r2SCAN+D3(BJ) predicts that a P-on-S substitution (P_S) in TiPtSTe3 (space group P3m1) (on 1 of 4 sublattice sites) has a substitutional energy of 1.34 eV.
MACE-MPA-0 (machine-learned potential) gives a Ge-on-Si substitution (Ge_Si) (site 3 of 4) in silica (space group P21/c) (on 1 of 16 sublattice sites) a substitutional energy of 3.71 eV.
PBEsol gives Cd substituting for Zn in ilmenite-type ZnGeO3 (space group R-3) (1 in 8) a substitutional energy of 0.96 eV.
PBEsol predicts that Na substituting for Li (site 2 of 2) in Li2LaYTe4 (space group P2/m) (1 in 8) has a substitutional energy of 0.13 eV.
PBEsol predicts that Zn substituting for Al in In3AlAs2Sb2 (space group C2) (1 in 5) has a substitutional energy of 0.65 eV.
MACE-MPA-0 (machine-learned potential) predicts that a Te-on-Cl substitution (Te_Cl) (1-fold site) in potassium μ-oxo-bis(pentachlororuthenate(IV)) (space group I4/mmm) (on 1 of 20 sublattice sites) has a substitutional energy of 2.18 eV.
r2SCAN+SOC gives Al substituting for Sn in SiSn (space group Pmna) (1 in 16) (remark: doubtful: it includes the strain energy of another functional's geometry) a substitutional energy of -0.24 eV.
r2SCAN predicts that a Ge-on-W substitution (Ge_W) in D019 WIr3 (space group P63/mmc) (on 1 of 6 sublattice sites) has a substitutional energy of 1.22 eV.
MS-B86bl gives P substituting for Ir in Ba2IrO4 (space group I4/mmm) (1 in 5) (remark: doubtful: it includes the strain energy of another functional's geometry) a substitutional energy of -4.75 eV.
r2SCAN+rVV10+SOC predicts that a Sn-on-Ir substitution (Sn_Ir) in Cr3Ir (space group Pm-3n) (on 1 of 8 sublattice sites) has a substitutional energy of 1.34 eV.
r2SCAN+D4 gives a Rb-on-Ba substitution (Rb_Ba) in BaSbSe2F (space group P21/c) (on 1 of 8 sublattice sites) a substitutional energy of 4.10 eV.
HSE06 gives an Ir-on-Al substitution (Ir_Al) in zinc aluminate spinel (space group Fd-3m) (on 1 of 8 sublattice sites) a substitutional energy of 6.52 eV.
r2SCAN+SOC predicts that Hg substituting for In in V4InC2Sb (space group P-6m2) (1 in 4) (remark: doubtful: it includes the strain energy of another functional's geometry) has a substitutional energy of 0.20 eV.
HSE06 predicts that a Cd-on-Ag substitution (Cd_Ag) in Zr4Ag (space group I4/mmm) (on 1 of 5 sublattice sites) has a substitutional energy of -0.06 eV.
r2SCAN gives an In-on-Zn substitution (In_Zn) in Cu2ZnSiSSe3 (space group Cm) (on 1 of 4 sublattice sites) a substitutional energy of 1.35 eV.
PBEsol predicts that an Al-on-Fe substitution (Al_Fe) in FeIr4 (space group C2/m) (on 1 of 6 sublattice sites) has a substitutional energy of -1.19 eV.
r2SCAN predicts that a Re-on-Cd substitution (Re_Cd) in ilmenite cadmium metastannate (space group R-3) (on 1 of 8 sublattice sites) has a substitutional energy of 3.63 eV.
PBEsol predicts that a Bi-on-P substitution (Bi_P) in RbK2P (space group Fm-3m) (on 1 of 8 sublattice sites) has a substitutional energy of -0.55 eV.
optB88-vdW gives a Sc-on-Pd substitution (Sc_Pd) (site 1 of 2) in D022 TaPd3 (on 1 of 27 sublattice sites) (remark: doubtful: it includes the strain energy of another functional's geometry) a substitutional energy of 0.44 eV.
r2SCAN predicts that a Cu-on-Pd substitution (Cu_Pd) in CuPt-type PdAg (on 1 of 16 sublattice sites) has a substitutional energy of 0.24 eV.
PET-MAD-S 1.6 (machine-learned potential) predicts that a Sb-on-Te substitution (Sb_Te) (next to 3 Cd and 1 Hg) in MgCd2Hg4Te7 (space group Cm) (on 1 of 21 sublattice sites) has a substitutional energy of 1.30 eV.
r2SCAN predicts that F substituting for O in CuRh2O4 (space group Fd-3m) (1 in 16) (remark: doubtful: the cells may differ in a second way, such as a distortion that only some of them made, so their differences needn't come from the stated change) has a substitutional energy of -0.78 eV.
BEEF-vdW predicts that a Ni-on-Cu substitution (Ni_Cu) in auricupride (AuCu3) (on 1 of 24 sublattice sites) has a substitutional energy of 0.14 eV.
SOGGA gives a Sn-on-Mg substitution (Sn_Mg) in MgScCu2 (space group Fm-3m) (on 1 of 8 sublattice sites) a substitutional energy of -1.18 eV.
PET-OMat-S (machine-learned potential) gives a Te-on-P substitution (Te_P) in RbZnP (space group P-6m2) (on 1 of 12 sublattice sites) a substitutional energy of -0.36 eV.
PET-OMAD-S+D3(BJ) (machine-learned potential) gives a Sb-on-Se substitution (Sb_Se) (next to 2 Hf and 1 Ti) in ordered Hf0.75Ti0.25S1.25Se0.75 (space group Cm) (on 1 of 9 sublattice sites) a substitutional energy of 2.22 eV.
r2SCAN+SOC gives a vanadium-on-Nb substitution in niobium monosulfide (space group P-3m1) (on 1 of 18 sublattice sites) a substitutional energy of 0.31 eV.
HSE06 gives In substituting for Al (4-fold site) in Sr2Pt4CuAl3 (space group P-4m2) (1 in 12) a substitutional energy of 0.45 eV.
PBEsol gives a Ge-on-Zn substitution (Ge_Zn) in chalcopyrite zinc tin arsenide (space group I-42d) (on 1 of 8 sublattice sites) (remark: doubtful) a substitutional energy of 1.40 eV.
r2SCAN+D3(BJ) gives a Bi-on-Te substitution (Bi_Te) (site 2 of 2) in ordered GaTe0.25Se0.625S0.125 (space group P1) (on 1 of 4 sublattice sites) a substitutional energy of 1.33 eV.
OFR2 predicts that Ge substituting for B (next to 3 P and 1 Sb) in B3P2Sb (space group Imm2) (1 in 27) (remark: doubtful: it includes the strain energy of another functional's geometry) has a substitutional energy of 2.16 eV.
PBEsol gives a Hf-on-Y substitution (Hf_Y) (8-fold site) in Y3SbO7 (space group Cmcm) (on 1 of 12 sublattice sites) (remark: doubtful: two programs disagree under PBEsol) a substitutional energy of 2.09 eV.